We ran HSE06 ΔSCF on r2SCAN geometries on the metal atom (of those within 4 Å) whose 1s level changes most at an O vacancy (charge +2) in amorphous In-Ga-Zn oxide (In:Ga:Zn = 1:3:2) (remark: not checked against measurements; a learned potential made the glass; some sites include a lasting rearrangement of the glass) and found that its Ga 2p binding energy shift scatter (1σ, 14 sites where the selected atom is Ga) is 0.23 eV, its In 3d binding energy shift scatter (1σ, 6 sites where the selected atom is In) is 0.48 eV and its Zn 2p binding energy shift scatter (1σ, 13 sites where the selected atom is Zn) is 0.56 eV.
We ran HSE06 ΔSCF on r2SCAN geometries on the nearest metal to an H on metal at interstitial H (charge -1) in amorphous ternary oxide containing gallium and zinc in a mole ratio of 2 to 1 (remark: not checked against measurements; a learned potential made the glass; some sites include a lasting rearrangement of the glass; most sites probably have a lower form) and found that its Ga 2p binding energy shift scatter (1σ, 24 sites where the selected atom is Ga) is 0.36 eV and its Zn 2p binding energy shift scatter (1σ, 8 sites where the selected atom is Zn) is 0.39 eV.
We ran r2SCAN ΔSCF on a metal with a share of the trapped electrons at interstitial H (charge -1; with two electrons trapped on metals) in amorphous ternary oxide containing gallium and zinc in a mole ratio of 1 to 2 (remark: not checked against measurements; a learned potential made the glass; some sites may ionize in a larger cell; some sites aren't minima in HSE06; most sites include a lasting rearrangement of the glass; most sites are probably less stable than at charge +1) and found that its Ga 2p binding energy shift scatter (1σ, 18 sites where the selected atom is Ga) is 0.34 eV.
When the nearest metal to an H on metal at an O vacancy holding one H (charge +1) in amorphous ternary oxide containing indium and gallium in a mole ratio of 1 to 1 is calculated with r2SCAN ΔSCF (remark: not checked against measurements; a learned potential made the glass; some sites include a lasting rearrangement of the glass), the Ga 2p binding energy shift scatter (1σ, 17 sites where the selected atom is Ga) is 0.28 eV.
When the nearest metal to an H on metal at an O vacancy holding one H (charge +1) in melt-quenched amorphous InGaZnO₄ (quench rate 3 K/ps) is calculated with r2SCAN ΔSCF (remark: not checked against measurements; a learned potential made the glass; some sites include a lasting rearrangement of the glass), the Ga 2p binding energy shift scatter (1σ, 10 sites where the selected atom is Ga) is 0.25 eV and the Zn 2p binding energy shift scatter (1σ, 9 sites where the selected atom is Zn) is 0.28 eV.
We ran HSE06 ΔSCF on r2SCAN geometries on the nearest metal to an H on metal at an O vacancy holding one H (charge +1) in amorphous ternary oxide containing gallium and zinc in a mole ratio of 5 to 1 (remark: not checked against measurements; a learned potential made the glass; some sites include a lasting rearrangement of the glass) and found that its Ga 2p binding energy shift scatter (1σ, 24 sites where the selected atom is Ga) is 0.32 eV.